With HSE06, we obtain for the (001) surface plane of orthorhombic CsHg2GaTe4 in No. 23 (14.1 Å thin film) a calculated bandgap energy of 2.25 eV. Calculations on a neutral vacancy on the Rh sublattice in tetragonal LaRh2B2N in No. 139 (30-atom simulation cell) with GGA-PBEsol yield an electronic DOS in a window of about ±0.4 eV centered on the Fermi energy of 0.255 states/eV per atom. Calculations on a W substitutional on Zr (site 1 of 2) in monoclinic Zr3Ti2N5 in No. 12 (site fraction 1/15) with r2SCAN+SOC (remark: doubtful: it includes the strain energy of another functional's geometry) yield a substitution energy of 3.83 eV. With vdW-DF-cx, we obtain for Pb substituting for In (11-fold site) in ZrPtIn5 in P4/mmm (1 in 20) (remark: doubtful: it includes the strain energy of another functional's geometry) a substitution energy of 0.78 eV. With optB88-vdW, we obtain for the (110) surface of TiRuRhAl in F-43m (10.6 Å film) (remark: doubtful: it includes the strain energy of another functional's geometry) a surface energy σ of 2.55 J/m². With r2SCAN+rVV10, we obtain for a neutral Nb antisite on the Si site in tetragonal NbNi2Si2 in No. 139 (25-atom simulation cell) an electronic DOS in a window of about ±0.4 eV centered on the Fermi energy of 0.493 states/eV per atom. With r2SCAN+SOC, we obtain for Ca substituting for Hg in zinc-blende HgSe in F-43m (1 in 16) a substitution energy of -3.25 eV. Calculations on a Sn substitutional on Al in orthorhombic Ni4Cu3Al in No. 25 (site fraction 1/4) with HSE06 yield a substitution energy of 1.51 eV. With r²SCAN, we obtain for the (10-10) surface of Mg3La3AuIn2 in P-62m (6.6 Å film) (remark: doubtful) an electronic DOS in a window of about ±0.2 eV centered on the Fermi energy of 1.214 states/eV per atom. Calculations on the (100) surface plane of tetragonal VMoRu in No. 129 (7.5 Å thin film) with rev-vdW-DF2 yield an electron work function of 4.18 eV. Calculations on monoclinic Ta8CaPd7 in No. 8 (two dopants in close proximity) with PET-OMat-S (machine-learned potential) yield an energy change ΔE on forming the pair from isolated defects of -0.008 eV. With r²SCAN, we obtain for the (110) surface of MgZnGa in C2/m (11.1 Å film) a surface energy σ of 1.02 J/m². With vdW-DF3-opt2, we obtain for La3IrNi2Zn3 in P-62m an electronic DOS in a window of about ±0.2 eV centered on the Fermi energy of 0.635 states/eV per atom. Calculations on the (11-20) surface of Pd2AuCuSn4 in P-3m1 (10.3 Å film) with GGA-PBEsol yield an electron work function of 4.59 eV. With HSE06, we obtain for Y2BiTe in R-3m an electronic DOS in a window of about ±0.2 eV centered on the Fermi energy of 0.363 states/eV per atom and an average band velocity magnitude at EF of 7.342 10⁵ m/s. When InSb (sphalerite, F-43m) is measured, the band gap is 0.17 eV (300 K, direct). With HSE06, we obtain for InSb-IV in No. 63 a calculated bandgap energy of 0.00 eV.